SnO<sub>2</sub>, V<sub>O</sub>-mediated F<sub>O</sub> diffusion, rutile, q = +1 | RPA+ on r2SCAN's orbitals (remark: The lowest form has the vacancy as far from the guest as the definition allows, so they may repel, and be kept together only by the definition; In r2SCAN, at the highest saddle, a mostly filled level lies 0.13 eV above the host's conduction edge, so with that method's gap the defect may not hold this charge there; r2SCAN's gap at that k-point is only 0.48 eV in one structure, and the RPA is unsure at small gaps; r2SCAN's own value at that k-point differs by 0.89 eV from that with the cell's usual sampling, so the defect's levels disperse or its state differs; this method missed its lab check) | activation energy for 3D migration: 2.67 eV
cubic Y<sub>2</sub>O<sub>3</sub> in Ia-3, interstitial Si (Si<sub>i</sub>) diffusion, bixbyite, q = +4 | HSE06 | migration barrier for 3D diffusion: 3.17 eV
monoclinic Ba<sub>5</sub>SrO<sub>6</sub> in C2/m, V<sub>O</sub> migration, ion charge: -2, path: the easiest | r2SCAN on a learned potential's paths | migration barrier: 0.89 eV
monoclinic Al<sub>2</sub>O<sub>3</sub> in C2/m, interstitial vanadium diffusion, θ-phase, q = +3, unpaired electrons: 2 | HSE06 | E<sub>mig</sub> along [0 1 0]: 0.74 eV
cubic Nb in Im-3m, V<sub>Nb</sub>-mediated Mo<sub>Nb</sub> diffusion, bcc | r2SCAN | migration barrier for 3D diffusion: 1.19 eV | maximum saddle-point energy of jumps in which the solute moves: 1.19 eV | diffusivity activation energy E<sub>A</sub>: 3.92 eV | E<sub>f</sub>^vac: 2.82 eV | E<sub>b</sub> (solute–vacancy, positive = attractive): 0.10 eV [measured: Nb (Im-3m): activation energy of diffusion = 131.2 kcal/mol (for Mo)]
ZnO, interstitial Mg (Mg<sub>i</sub>) diffusion, wurtzite, q = +2 | CCSD(T) embedded in RPA+ (remark: this method missed its lab check) | diffusion barrier in the (0 0 1) plane: 1.00 eV
ZnTe in F-43m, Cu migration by the vacancy mechanism, zinc-blende, on Zn's site, paired with a vacancy of Zn, charge -2, unpaired electrons: 1 | r2SCAN (remark: At the lowest form or the saddle a carrier is only weakly bound, and spreads over much of the supercell) | migration barrier for 3D diffusion: 1.20 eV | maximum saddle-point energy of jumps in which the solute moves: 0.96 eV
cubic MgO in Fm-3m, V<sub>Mg</sub>-mediated Sc<sub>Mg</sub> diffusion, rock-salt, q = -1 | HSE06 | migration barrier for 3D diffusion: 2.93 eV | maximum saddle-point energy of jumps in which the solute moves: 2.93 eV
hexagonal SiC in P6<sub>3</sub>mc, interstitial As (As<sub>i</sub>) diffusion, 4H, q = +1, unpaired electrons: 2 | HSE06 (remark: If the spin changes on the way, to 0 unpaired electrons, the barrier in HSE06 could be as low as 3.06 eV) | migration energy in the (0 0 1) plane: 3.18 eV
ZnS, interstitial O (O<sub>i</sub>) diffusion, zinc-blende, q = -2 | CCSD(T) embedded in RPA+ (remark: this method missed its lab check) | activation energy for 3D migration: 1.67 eV
hexagonal BeO in P6<sub>3</sub>mc, interstitial Ag (Ag<sub>i</sub>) diffusion, wurtzite, q = 0, unpaired electrons: 1 | HSE06 | migration energy in the (0 0 1) plane: 1.54 eV
BN, interstitial Co (Co<sub>i</sub>) diffusion, zinc-blende, q = 0, unpaired electrons: 1 | HSE06 (remark: this method missed its lab check) | activation energy for 3D migration: 0.86 eV
GeO<sub>2</sub>, interstitial P (P<sub>i</sub>) diffusion, rutile, q = +3 | HSE06 (remark: this method missed its lab check) | activation energy for 3D migration: 2.95 eV
GaAs in F-43m, Mo migration by the interstitial mechanism, zinc-blende, charge 0 | HSE06 (remark: If the spin changes on the way, to 4 unpaired electrons, the barrier in r2SCAN could be as low as 1.26 eV; If the spin changes on the way, to 4 unpaired electrons, the barrier in HSE06 could be as low as 1.27 eV; If the spin changes on the way, to 2 unpaired electrons, the barrier in r2SCAN in the smaller cell could be as low as 1.69 eV) | migration barrier for 3D diffusion: 2.16 eV
AlAs, interstitial Ti (Ti<sub>i</sub>) diffusion, zinc-blende, q = +1, unpaired electrons: 3 | HSE06 | activation energy for 3D migration: 1.98 eV
bixbyite La<sub>2</sub>O<sub>3</sub>, V<sub>La</sub> migration, ion charge: 3, path: the easiest | r2SCAN on a learned potential's paths | migration barrier: 2.07 eV